## slab model of the antipolar orthorhombic Pbca Hf₀.₅Zr₀.₅O₂ (001) surface (free-standing, 6 cation layers), orientation indexed in a 10.0 × 5.2 × 5.1 Å cell, Hf/Zr plane-by-plane ordering, bare, Y_Hf (2) with V_O (1) per 53 Å² cell, dopants in the middle of the film
PBEsol on r2SCAN+rVV10 geometries results
remark: not checked against measurements; includes a rearrangement of a face
dissolution energy of bixbyite Y₂O₃ with displaced host cations forming monoclinic HfO₂: 0.268 eV per Y
size of the change in the vacuum-level discontinuity caused by doping: 0.45 eV

## slab model of the antipolar orthorhombic Pbca HfO₂ (001) surface (free-standing, 6 cation layers), indexed to lattice parameters 10.0, 5.2 and 5.0 Å, clean slab, each 52 Å² surface cell containing 1 O vacancy and 2 Y on second-cation-layer Hf sites
one-shot HSE06 on r2SCAN+rVV10 orbitals and geometries results
remark: not checked against measurements; includes a lasting rearrangement of the host; includes a move of the O vacancy to the surface
dissolution energy of bixbyite Y₂O₃ with displaced host cations forming monoclinic HfO₂: -0.061 eV per Y

## slab model of the antipolar orthorhombic Pbca ZrO₂ (001) surface (free-standing, 6 cation layers), orientation referred to a 10.1 Å × 5.3 Å × 5.1 Å cell, uncovered faces, each 53 Å² cell containing 2 Y in place of central-layer Zr plus 1 O vacancy
LDA on r2SCAN+rVV10 geometries results
remark: not checked against measurements; the doped film is only metastable; includes a rearrangement of a face
dissolution energy of bixbyite Y₂O₃ with displaced host cations forming monoclinic ZrO₂: 0.315 eV per Y
size of the change in the vacuum-level discontinuity caused by doping: 0.39 eV

## freestanding (110)-oriented rutile GeO₂ (P42/mnm) film 6 cation layers thick, dopants in the second cation layer: 2 Y for Ge and 1 O vacancy in a bare 2×1 cell of 36 Å²
one-shot HSE06 on r2SCAN+rVV10 orbitals and geometries results
remark: not checked against measurements
solution energy (taking up bixbyite Y2O3 and giving off rutile GeO2): 1.131 eV per Y